Calculated properties

We ran rev-vdW-DF2 on Ti(C6H6)2 on Si-terminated C54 TiSi2(111) with a preadsorbed iodine density of 5.5 × 10¹⁴ atoms/cm² (1.82 nm² surface supercell) and found that its q_Bader(ads) is 0.91 e, its work-function difference between the surface with and without the adsorbate is -1.53 eV and its top harmonic vibrational frequency of the adsorbed species is 3128 1/cm.
We ran r2SCAN-D4//ωB97X-D3(BJ) on the gas-phase dissociative ionization e⁻ + SbH2(OSiMe3) → SbH(OSiMe3)⁺ + H + 2 e⁻ (remark: not checked against measurements) and found that its 0 K thermochemical limit for the reaction is 10.18 eV.
When a 6-atom Rh cluster on α-cristobalite SiO2(101) with 4.9 single silanols per nm² (lowest form found, unreacted with the surface) is calculated with r2SCAN+rVV10 (remark: this method missed its lab check; may include a change of the surface itself; the intact adatom is only metastable; rests on an intact structure that is metastable against reacting with the surface), the E_detach (one atom to an isolated adatom) is 2.94 eV.
We ran HSE06 hybrid DFT on chlorine substituting for oxygen in amorphous indium gallium zinc oxide (In:Ga:Zn = 3:1:1) (remark: a learned potential made the glass; not checked against measurements; a lower hop is often missed; one hop doesn't show how mobile it is) and found that its spread (standard deviation) across sites of the lowest one-hop diffusion barrier of Cl, charge +1 is 0.89 eV.
When the breaking of the Si-O bond in a cluster model of SiO2, Si(OH)2F-OSi(OH)3, on reaction with HF2⁻ in the aqueous phase (4 extra explicit H2O, [etchant] = 1 M, associative pathway) is calculated with ωB97M-V/SMD//B3LYP-D4 (remark: this method missed its lab check; the vibrations don't confirm a saddle), the ΔG‡ component at 25 °C from the electronic energy in vacuum is 25.4 kJ/mol, the ΔΔG‡_solv (continuum model, 25 °C) is 8.6 kJ/mol, the zero-point component ΔE_ZPE of the Gibbs activation energy at 25 °C is -1.2 kJ/mol, the thermal correction to ΔH‡ at 25 °C (ZPE not included) is 1.3 kJ/mol and the entropic component of the activation free energy (−TΔS, 25 °C) is -1.7 kJ/mol.
We ran r2SCAN meta-GGA on a Zn atom (with a share of the trapped electrons; neighbours O at 2.08 and 2.21 Å; H at 1.69 Å; nearest metal Ga at 2.52 Å; 1.36 Å from the defect) at an O vacancy holding one H (charge -1; as H on metal; the missing O was bonded to 1 Ga and 2 Zn; nearest metals Zn at 1.4 Å, Ga at 1.6 Å, Zn at 2.3 Å, Zn at 3.2 Å and Zn at 3.3 Å) in amorphous Ga-Zn-O with Ga:Zn = 1:2 (remark: not checked against measurements; a learned potential made the glass; metals trap two of the electrons, and in HSE06 such forms are almost never as stable as charge +1; without the cell's charged background, about 0.2 eV higher per unit of positive charge; with the core hole its sign may differ) and found that its Zn 1s binding energy shift in the initial-state approximation, relative to the Zn mean in the pristine film is 1.00 eV and its Zn 1s BE shift (initial state only, same atom, defective minus pristine) is 1.11 eV.
When the first TS of Si-N bond scission by the OH⁻ ion in aqueous solution (SiF3-NHSiH3 cluster model of silicon nitride) (1 further explicit water, etchant at 1 mol/L, associative path; at this point: Si-O forms and 2 H transfers) is calculated with ωB97M-V/SMD//B3LYP-D4, the Wiberg bond index of the Si–N bond to the leaving group is 0.90, the IAO charge on the central Si atom is 2.04 e, the partial charge on the leaving nitrogen from intrinsic atomic orbital analysis is -1.25 e and the Wiberg bond order of the Si–O bond being formed is 0.07.
We ran PBEsol on HSE06 geometries on V_O–Si_Hf in hafnon (HfSiO4) (charge +1, spin 1/2, about Cs symmetry, nucleus: Si with 5 O at 1.69 to 1.98 Å and 1 Si at 2.54 Å, part of the defect, 4.28 Å from the atom with the most spin) (remark: this charge is never the stable one; the isotropic part lacks core polarization) and found that its isotropic hyperfine constant a(²⁹Si) is -2.52 MHz and its silicon-29 dipolar hyperfine coupling constant (A∥ − A_iso)/2 is -0.57 MHz.
When a vacancy on the Si site near the interface of the HfO2/SiO2 layers on Si(110) (6.5 Å into the Si from interface 4, the lower (110) face of Si against SiO2, at a site bonded to 4 Si) is calculated with HSE06 hybrid DFT (remark: one site in one model; this method missed its lab check), the isotropic hyperfine coupling constant A_iso of the 29Si nucleus with the most spin density, charge state -1 is -386.9 MHz.
When (001)-oriented polar orthorhombic Hf0.5Zr0.5O2 (space group Pca2_1) between short-circuited tantalum-terminated TaN(111) electrodes (8 cation planes thick, ordered alloy, rock-salt TaN strained to fit the film, abrupt single-domain model, polarization counted from cubic fluorite, with 1/2 O removed and 1/2 N added for each outermost cation at its top interface, at the bottom electrode) is calculated with r2SCAN+rVV10 (remark: this method missed its lab check; an electrode reconstructed; a band edge is near the Fermi level in r2SCAN+rVV10, so carriers may spill into the film; includes any change in the interface's bonding), the effective screening length is -0.077 Å.
When V_Ga–S_O in β-Ga2O3 in C2/m (on a 4-coordinated Ga (⟨Ga–O⟩ = 1.84 Å) and a 4-coordinated O (⟨O–Ga⟩ = 2.01 Å), M = 1 μB (q = +2) and 0 μB (q = +1), metastable structure at q = +2, +1) is calculated with HSE06 + one-dimensional multiphonon theory (remark: it has rearranged away from the named sites; one charge is never the lowest (negative U); the same atoms are lower as another defect; the host also self-traps holes; the repulsion is overstated; such values missed their lab check badly, and real capture can be far faster), the direct non-radiative multiphonon capture cross-section for holes at room temperature, defect initially in charge state +1 is 1.5e-21 cm², the direct non-radiative multiphonon capture cross-section for holes at 150 K, defect initially in charge state +1 is 3.8e-23 cm², the direct non-radiative multiphonon capture cross-section for holes at 450 K, defect initially in charge state +1 is 9.4e-21 cm², the Cp (300 K, direct multiphonon capture, defect charge q = +1 before capture) is 9.2e-15 cm³/s and the apparent activation energy Eσ for hole capture at charge +1, from the cross-section near 300 K is 0.12 eV.
When a C atom (bonded to H, 2 C and Mo; one of 4 alike) of intact adsorbed Mo(C6H6)2 on pristine molybdenum (110) substrate (surface coverage 0.89 nm⁻²) is calculated with RPBE ΔSCF on r2SCAN+rVV10 geometries (remark: not checked against measurements; partly dissociated, with a bond stretched by over 18%), the core-level C 1s binding-energy shift (relative to C bonded to H, 2 C and Mo in gaseous Mo(C6H6)2, after adding the adsorbate-free surface's work function) is -1.41 eV.
We ran HSE06 hybrid DFT on interstitial N in HfZrO4 in Pc (net spin 0 μB at charge +5 and 1 μB at charge +4, in a metastable form at charge +4) (remark: one charge is never the lowest (negative U); an unsure charge correction; the carrier changes its orbital on the way; one vibration describes it poorly; a lower structure may be missing; the host also self-traps holes; such barriers missed their lab check, and real ones can be far lower) and found that its classical hole capture barrier at charge +4 from the configuration coordinate diagram is 0.25 eV.
We ran harmonic transition-state theory on optB88-vdW//rev-vdW-DF2 on the decomposition of SiH2I2* to SiHI2* + H* over silicon-terminated tetragonal MoSi2(112) with preadsorbed chlorine (8.1 atoms/nm²) (1.24 nm² surface supercell) (remark: the same calculation in rev-vdW-DF2 missed its lab check on clean surfaces' barriers; the surface itself rearranges; the layer has a lower arrangement that the search missed; the layer rearranges into a higher form than its reference, and a lower one may exist; may include a further rebuilding of the surface) and found that its log10 of the rate constant of the forward reaction in s⁻¹ at 200 °C is -12.8, its log10 of the rate constant of the forward reaction in s⁻¹ at 300 °C is -8.5 and its log10 of the rate constant of the forward reaction in s⁻¹ at 400 °C is -5.4.
We ran B2GP-PLYP-D3(BJ)//ωB97X-D3(BJ) on the gas-phase dissociation Zr(NHMe)(NMe2)3 → Zr(NHMe)(NMe2)2 + NMe2 (remark: not checked against measurements) and found that its dissociation energy at 0 K is 3.84 eV.
We ran HSE06 hybrid DFT on N_O in cubic Y2O3 in Ia-3 (net spin moment: 1 μB for charge 0, 0 μB for charge -1) (remark: such values missed their lab check) and found that its structural relaxation energy of the q = 0 state from the atomic positions of the q = -1 state is 1.07 eV, its HR factor, q = 0, starting at the q = -1 geometry is 25, its effective harmonic phonon energy of the q = 0 potential energy curve in the 0/-1 configuration coordinate diagram is 37 meV, its structural relaxation energy of the q = -1 state from the atomic positions of the q = 0 state is 1.10 eV, its HR factor, q = -1, starting at the q = 0 geometry is 25 and its effective harmonic phonon energy of the q = -1 potential energy curve in the 0/-1 configuration coordinate diagram is 38 meV.
We ran HSE06 on r2SCAN geometries on an O atom (bonded to 2 In and 1 Ga; 2.94 Å from the defect) at an O vacancy holding one H (charge -1; as H on metal; the missing O was bonded to 3 In and 1 Zn; nearest metals In at 2.0 Å, Zn at 2.4 Å, In at 2.4 Å, In at 2.5 Å and Zn at 2.9 Å) in amorphous In-Ga-Zn oxide (In:Ga:Zn = 2:1:3) (remark: such values missed their lab check; a learned potential made the glass; metals trap two of the electrons, and in HSE06 such forms are almost never as stable as charge +1; includes a lasting rearrangement of the glass) and found that its ¹⁷O quadrupolar coupling constant C_Q is 5.51 MHz.
When Pt on Al's site in wurtzite AlN in P63mc (charge 0, spin 3/2, about C3v symmetry, nucleus: Pt with 4 N at 2.09 to 2.10 Å, part of the defect and with the most spin) is calculated with r2SCAN on HSE06 geometries, the net unpaired spin inside the atomic Voronoi polyhedron is 1.466 electrons.
When an extra Ni atom in amorphous Zn2SiO4 (charge 0, mean over cells' lowest sites) is calculated with r2SCAN meta-GGA (remark: this method missed its lab check; a learned potential made the glass; charge or spin leaves the guest in some cells), the d_min(Ni–X), X = any neighbouring atom is 1.84 Å.
We ran HSE06 hybrid DFT on interstitial F near the interface of amorphous Al2O3 on amorphous InGaZn4O7 (0.1 Å into the amorphous Al2O3 from interface 1, bonded to 1 Al + 1 Zn at charge +1, bonded to 2 Al at charge -1) (remark: one site in one model; includes a wider rearrangement of the stack; involves a charge at which the stack's own anions bond to each other; the defect moves or rebonds away from this site; not converged with the cell's size; this method missed its lab check) and found that its U_eff (q = 0) is -0.33 eV.
When thermal ALD of Ni on Ni(111) from Ni(iPr-dad)2, then O2 (doses: 10 Pa for 2 s then 100 Pa for 10 s, with 5 s purges, iPr-dad: 1,4-diisopropyl-1,4-diazabutadiene) is calculated with a mean-field microkinetic model on RPBE//rev-vdW-DF2 (worse than guessing on published processes) (remark: this model missed its lab check; the growth of metal is probably false, as such processes give oxides; the model has no sink for the precursor's carbon, so any that stays limits growth; saturation is unsure, as dense layers rebuild the surface; no growth of Ni, with solid NiO favoured; that may be false, as this functional puts deposition too far uphill), the net areal density of Ni atoms added per cycle at 100 °C is 0.00 atoms/nm² and the net areal density of Ni atoms added per cycle at 200 °C is 0.00 atoms/nm².
We ran rev-vdW-DF2 on trimethylchlorosilane adsorbed on clean IrO2(110) (coverage 0.83 per nm², reacted: split into SiC2H6Cl (on Ir and O) and CH3 (on Ir), 1 Si-C bond opened) (remark: the same calculation in r2SCAN+rVV10 missed its lab check; the thin slab distorts; other products may be lower) and found that its reactive adsorption energy relative to the gas-phase molecule (negative = exothermic) is -4.04 eV.
When Re_Al in alpha-Al2O3 in R-3c (net spin moment: 0 μB for charge +4, 1 μB for charge +3) is calculated with DD-r2SCAN (remark: an unsure charge correction; such values missed their lab check), the vertical emission energy for radiative capture of an electron by the defect in charge state +4 is 7.74 eV and the vertical photoionization energy for hole emission from charge state +4 is 2.41 eV.
We ran HSE06 on r2SCAN+rVV10 geometries on (Mg, W)-codoped w-GaN with Mg on 12.5% and W on 4.17% of cation sites (zero external stress, random alloy modelled by one Ga40Mg6W2N48 SQS) (remark: this method missed its lab check) and found that its calculated bandgap (counting any defect levels) is 2.4 eV.